Calculated properties

Al(C2H5)(CH3O) adsorbed on Al-terminated D023-ZrAl3(110) by rev-vdW-DF2 (remark: this method missed its lab check) → ΔE$_{form}$ (ref. Al(s), CH$_4$(g), H$_2$O(g), H$_2$(g)) 0.07 eV
bixbyite yttrium oxide, complex of F on the O site and Al on the Y site, charge -1, C1 symmetry, local vibrational mode: the 2nd highest of 2 by r²SCAN (remark: the structure may be metastable in r2SCAN; may lie within the host's longitudinal optical band) → fractional contribution to the kinetic energy of the mode from one oxygen atom located 1.82 Å from the defect aluminum 0.31, kinetic energy distribution (KED) fraction for the Al atom in the defect 0.20, fractional contribution to the kinetic energy of the mode from one oxygen atom located 1.83 Å from the defect aluminum 0.09, fraction of the mode's kinetic energy on a nearby O atom 0.07, fractional contribution to the kinetic energy of the mode from one oxygen atom located 1.86 Å from the defect aluminum 0.06, angle between ⟨110⟩ and the displacement of the defect Al atom 18 deg
β-Ga2O3 [C2/m], Li on Ga's site next to Si on Ga's site, charge 0, spin 1/2, on the Ga site with 4 O at a mean 1.84 Å and the Ga site with 4 O at a mean 1.84 Å, about C1 symmetry, nucleus: Ga with 4 O at 1.83 to 1.86 Å, 3.3 Å from the atom with the most spin by PBEsol on HSE06 geometries (remark: the isotropic part lacks core polarization) → Fermi contact term for ⁶⁹Ga -19.0 MHz, dipolar hyperfine coupling T(⁶⁹Ga) (A∥ = A$_{iso}$ + 2T) 0.65 MHz
OH-terminated SiO$_2$(101) (α-cristobalite, single silanols, 4.9 OH nm⁻²), etch step (*CH2)2(*O)SiF + H(g) → (*CH2)2SiF• + *OH (H• breaking the Si-O back bond, from the O side; CH2 in place of two of the site's O neighbours), 1.63 nm² slab model by RPBE//r²SCAN+rVV10 (remark: r2SCAN+rVV10 missed its lab check on barriers; a lower path may exist; semilocal DFT tends to lower or remove radicals' barriers) → activation barrier relative to the adsorbed reactants 1.67 eV, E(TS) − E(separated reactants) 1.70 eV, ΔE‡_rev 0.48 eV
short-circuited Ir(001)/PbZr$_{0.5}$Ti$_{0.5}$O$_3$(001)/Ir(001) capacitor with a tetragonal P4mm film, 17 cation planes thick, ending in PbO, ordered alloy, fcc Ir strained to fit the film, abrupt single-domain model, planes counted from the interface that the polarization points away from by r²SCAN+rVV10 (remark: not checked against measurements) → Fermi-level density of states of cation layer 1 0.13 per eV per cation, Fermi-level density of states of cation layer 2 0.017 per eV per cation, Fermi-level density of states of cation layer 3 0.0057 per eV per cation, Fermi-level density of states of cation layer 4 0.00061 per eV per cation, Fermi-level density of states of cation layer 5 0.00028 per eV per cation, Fermi-level density of states of cation layer 6 1.7e-05 per eV per cation
surface reaction SiHCl$_3$_ad → SiHCl$_2$_ad + Cl_ad on Si-terminated TaSi$_2$(10$\bar{1}$2) in the presence of 6.5 coadsorbed I per nm², lateral cell area: 1.53 nm² by RPBE//rev-vdW-DF2 (remark: the surface itself rearranges; the layer rearranges into a higher form than its reference, and a lower one may exist; the search may have missed a lower arrangement of the layer; it binds differently on the clean surface) → transition-state destabilisation relative to the clean surface, both energies referenced to the gas (positive = less stable) 3.19 eV
2H-molybdenum disulfide [P6$_3$/mmc], complex of O on the S site and Cl on the S site, 2H polytype, at the measured lattice, charge +1, C3v symmetry, local vibrational mode: the 2nd highest of 3, 2-fold degenerate by r²SCAN → change in harmonic vibrational frequency upon ¹⁸O labeling of the ¹⁶O atom of the defect -25.2 cm⁻¹
hexagonal lanthanum oxide [P$\bar{3}$m1], complex of Si on the La site and N on the O site, charge -2, at a 6-fold site of O, C1 but nearly Cs symmetry, local vibrational mode: the 3rd highest of 3, mainly a stretch of O-Si by PBEsol at r²SCAN's lattice (remark: its lab check passed, but had no case like this) → harmonic vibrational wavenumber 568 cm⁻¹
hydroxylated wurtzite ZnO(10-10), with 3.0 terminal OH, 3.0 bridging OH and 3.0 H2O per nm², Sn atom (in C6H18N3Sn; bonded to 3 N, and to 2 O of the surface) of the adsorbed product of the step O-H* + Sn(NMe2)4 → O-Sn(NMe2)3* + HNMe2, coverage 0.75 per nm² by PBEsol ΔSCF on r²SCAN+rVV10 geometries (remark: its lab check passed, but had no case like this; its calibration, in a metal, may not carry over; the product may have lower forms) → Sn 3d5/2 BE (vs. E$_{vac}$ of the adsorbate-free surface, one-point calibration to experiment) 490.76 eV
amorphous InZnO_x (In/Zn = 2/1), In atom (bonded to 6 O; to 5 O without the defect; 2.53 Å from the defect) at an O vacancy holding two H (charge +2; as one H on metal and a hydroxyl; the missing O was bonded to 3 In and 1 Zn; nearest metals In at 2.1 Å, In at 2.1 Å, In at 2.6 Å, Zn at 2.9 Å and In at 3.2 Å) by r²SCAN (remark: such values missed their lab check, which had only other elements; a learned potential made the glass; the sign means little, as η is near 1) → indium-115 quadrupolar coupling C_Q -213 MHz, electric-field-gradient (EFG) asymmetry η 0.98
gaseous SnMe2, name: dimethyltin by binary-encounter-Bethe (BEB) theory on G0W0 levels//ωB97X-D3(BJ) (remark: not checked against measurements) → Maxwellian-averaged ionization rate coefficient at an electron temperature of 2 eV 7.8e-16 m³/s, Maxwellian-averaged ionization rate coefficient at an electron temperature of 3 eV 4.6e-15 m³/s, Maxwellian-averaged ionization rate coefficient at an electron temperature of 5 eV 2.3e-14 m³/s, Maxwellian-averaged ionization rate coefficient at an electron temperature of 10 eV 1e-13 m³/s
bare GaN(10$\bar{1}$0), gain peak (mostly the antisymmetric deformation of CH3 bonded to N; the higher in wavenumber of 2 such) in the infrared difference spectrum (after less before, reacting groups only, field normal to the surface, 20 cm-1 line width) of the step Hf(NMe2)4 → Hf(NMe2)3* + NMe2*, A$_{cell}$ = 1.0 nm² by r²SCAN+rVV10 (remark: not checked against measurements; the product may have lower forms) → ΔI$_{IR}$ gained per cell (equal-height single line) 11 km/mol
an S vacancy near the interface of h-BN on monolayer MoS2, 1.5 Å into the monolayer MoS2 from interface 1 by HISS (remark: one site in one model; the defect moves or rebonds away from this site; includes a wider rearrangement of the stack; a broken-symmetry spin state; the same calculation in HSE06 missed its lab check) → Fermi level at the 0/-1 charge-state crossover, relative to the monolayer MoS$_2$ VBM 1.26 eV
SiC [P63mc], 6H polytype, in shear on (0001) along [2-1-10], other stresses relaxed by r²SCAN (remark: this method missed its lab check) → τ$_{ideal}$/G 0.199
amorphous InGaO_x (In/Ga = 1/2), O atom (bonded to 1 In and 2 Ga; 3.75 Å from the defect) at interstitial H (charge -1; as H on metal; nearest metals Ga at 1.7 Å, Ga at 1.9 Å, In at 3.3 Å, Ga at 3.4 Å and Ga at 3.4 Å) by r²SCAN (remark: not checked against measurements; a learned potential made the glass; usually not the lowest form at this charge; without the cell's charged background, about 0.2 eV higher per unit of positive charge; with the core hole its sign may differ) → O 1s binding energy shift without final-state effects, relative to the O average in the defect-free film -0.60 eV, initial-state O 1s core-level shift (CLS) from the same atom's binding energy in the pristine structure -0.46 eV
P-4m2 phase of InAlP$_2$ with carbon substituted for 3.12% of its indium atoms (3.4×10²⁰ dopants per cm³), ordered alloy, charge-neutral dopants repeated periodically, cell at the pristine-host r2SCAN lattice, dopant site symmetry m (Cs), spin-orbit omitted by r²SCAN (remark: not checked against measurements; another form is close in energy, and other methods may prefer it) → calculated band centre of the majority-spin C p impurity band in the band gap above the VBM 0.32 eV, calculated majority-spin C p gap-level bottom above the VBM 0.25 eV, calculated top of the majority-spin C p level in the gap above the valence band edge 0.35 eV, fractional occupation of the in-gap C p level in the majority spin channel 100 %, share on C of the majority-spin C p level in the gap 30 %